First-principles data

- TiMo2CN2 in I4mm: DFT (PBEsol) electronic DOS in a window of about ±0.2 eV centered on the Fermi energy 0.381 states/eV per atom, orientationally averaged unscreened plasma frequency 4.923 eV, in-plane Drude plasma frequency 5.857 eV, Drude ħω_p (c-axis component) 2.030 eV, ⟨ρλ⟩ (orientational average) 11.03 10⁻¹⁶ Ω m², ρλ figure of merit for basal-plane transport 7.918 10⁻¹⁶ Ω m²
- Ti2BTe in R-3m, on the lattice of Hf2BTe: DFT (r2SCAN) ρλ figure of merit for basal-plane transport 10.94 10⁻¹⁶ Ω m², product of resistivity and electron mean free path along the c direction 71.78 10⁻¹⁶ Ω m²
- Ac1 Cu1 O6 Te1 in P312, no. 149: r2SCANh computed bandgap energy 2.16 eV
- V8Rh in I4/mmm: DFT-LDA (remark: doubtful: it includes the strain energy of another functional's geometry) E_form -0.16 eV atom⁻¹